{"compound": "PtZnAg2", "space_group": "P4mm", "method": "PBEsol", "density of states within about 0.2 eV of the Fermi energy [states/eV per atom]": 0.259, "⟨vF⟩ [10⁵ m/s]": 10.42, "isotropic shear modulus μ (Hill approximation) [GPa]": 46.80, "polycrystalline Young's modulus (Hill) [GPa]": 126.9, "C11 [GPa]": 224.7, "C12 [GPa]": 88.55}
{"compound": "MgTi5", "space_group": "P-6m2", "system": "at 5 GPa", "method": "r2SCAN+D3(BJ)-ATM", "density of states within about 0.2 eV of the Fermi energy [states/eV per atom]": 0.831}
{"compound": "cubic Laves phase ZrCo2", "system": "+1.6% strain along [001], no Poisson relaxation", "method": "MS2", "density of states within about 0.2 eV of the Fermi energy [states/eV per atom]": 1.273, "energy relative to the unstrained structure [meV per atom]": 3.180, "stress along the uniaxial loading direction (positive for tension) [GPa]": 4.822}
{"compound": "Ir5RhSi4", "space_group": "C2/m", "method": "HSE06", "density of states within about 0.2 eV of the Fermi energy [states/eV per atom]": 0.178}
{"compound": "ordered Pd2In0.5Ga0.5Al2", "space_group": "C2/m", "system": "-3% strain along [001], no Poisson relaxation", "method": "HSE06", "density of states within about 0.2 eV of the Fermi energy [states/eV per atom]": 0.209, "energy relative to the unstrained structure [meV per atom]": 10.11, "stress along the uniaxial loading direction (positive for tension) [GPa]": -6.763}
{"compound": "YZrTe", "space_group": "P4/nmm", "method": "r2SCAN", "density of states within about 0.2 eV of the Fermi energy [states/eV per atom]": 0.484, "direction-averaged Drude plasma frequency [eV]": 3.705, "Drude ħω_p (ab-plane component) [eV]": 4.146, "ħω_p,c [eV]": 2.610, "orientation-averaged ρλ product [10⁻¹⁶ Ω m²]": 19.62, "resistivity–mean free path product in the basal plane [10⁻¹⁶ Ω m²]": 16.61}
{"compound": "NbTiMo4", "space_group": "Cmmm", "method": "HISS", "density of states within about 0.2 eV of the Fermi energy [states/eV per atom]": 0.454}
{"compound": "ZrGa2Al", "space_group": "I-4m2", "method": "HSE06", "density of states within about 0.2 eV of the Fermi energy [states/eV per atom]": 0.248, "⟨vF⟩ [10⁵ m/s]": 8.313, "isotropic shear modulus μ (Hill approximation) [GPa]": 86.89, "polycrystalline Young's modulus (Hill) [GPa]": 206.3, "C11 [GPa]": 199.2, "C12 [GPa]": 98.24}
{"compound": "MoAg3", "space_group": "Pmmm", "method": "LDA", "density of states within about 0.2 eV of the Fermi energy [states/eV per atom]": 0.737}
{"compound": "Hf5Cr", "space_group": "Cmmm", "system": "lattice parameters set to Ti5Cr values", "method": "AM05", "density of states within about 0.2 eV of the Fermi energy [states/eV per atom]": 1.050}
{"compound": "LaMoGeN", "space_group": "P4/nmm", "method": "HSE06", "density of states within about 0.2 eV of the Fermi energy [states/eV per atom]": 0.147}
{"compound": "TiAu5", "space_group": "Cmmm", "method": "PBEsol", "density of states within about 0.2 eV of the Fermi energy [states/eV per atom]": 0.752, "spin polarisation of the electronic states near the Fermi level [%]": 26.33, "isotropic shear modulus μ (Hill approximation) [GPa]": 31.96, "polycrystalline Young's modulus (Hill) [GPa]": 90.22, "largest local magnetic moment (spin contribution) [μB]": 0.417, "Poisson's ratio (Voigt–Reuss–Hill average)": 0.411}